Crystal; Space group; System; Functional; Remark; Dopant heat of solution ΔH_sol [eV]; Dissolution energy per dopant atom at saturation [eV]; Dopant relaxation volume [Å3]; Dopant–vacancy binding energy [eV]
InMo24Si7; Im-3, #204; In at infinite dilution; r2SCAN; -; 0.75; 0.82; 7.7; 0.20
Ir17La27Si; P1, #1; Si at infinite dilution; r2SCAN; -; -0.97; 0.72; 3.5; -0.18
Ge32PdSc15; Cm, #8; Pd at infinite dilution; r2SCAN; with the Pd on Ge; -0.31; 0.89; -0.9; -0.19
B24LiRu15; P3m1, #156; Li at infinite dilution; r2SCAN; with the Li on B; 1.08; 1.45; 2.9; -0.38
Y20FeSi11; Amm2; dilute Fe solute; r2SCAN; -; 0.76; 0.78; 0.2; 0.04
CrMo16W15; F-43m, #216; Cr at infinite dilution; r2SCAN; -; 0.62; 0.62; -4.0; 0.03
Ag24CoSn7; Imm2, #44; Co at infinite dilution; r2SCAN; with the Co on Ag; 0.95; 0.95; -5.7; 0.03
RhAg24Sn7; Imm2; dilute Rh solute; r2SCAN; with the Rh on Ag; -0.26; 0.95; -5.6; 0.16